the gas-phase dissociative electron attachment e⁻ + GaCl2(hmds) → GaCl2 + hmds⁻, hmds: bis(trimethylsilyl)amido | r2SCAN-D4//ωB97X-D3(BJ) (remark: not checked against measurements) | thermochemical threshold energy at 0 K: 1.25 eV